Computed values

PdNiSi2 [P2_1], (100) surface plane, t_film = 4.5 Å by DFT (LDA) → theoretical electronic band gap 0.00 eV
CaF2, (010) film, about 7 Å thick, with Br for the outermost F by DFT-PBEsol → theoretical electronic band gap 5.15 eV
ordered Mg0.75Zn0.25O [C2/m], (010) surface plane, t_film = 7.5 Å by DFT-HSE06 → theoretical electronic band gap 2.81 eV
tetragonal ZnF2, (001) surface plane, t_film = 6.3 Å by DFT-PBE → theoretical electronic band gap 3.80 eV [experiment: bulk ZnF2 (P42/mnm): band gap 7.0 eV]
CaMgGe2Si2 [R3m], (11-20) surface plane, t_film = 5.8 Å by DFT-r2SCAN → theoretical electronic band gap 0.00 eV
CaYAgGe [C2/m], (100) surface plane, t_film = 11.0 Å by DFT-PBE → theoretical electronic band gap 0.00 eV
In2Ga2N3As [Cm] by DFT-PBE → theoretical electronic band gap 0.00 eV
α-CsPbCl3 by r2SCAN+D3(BJ) → theoretical electronic band gap 2.46 eV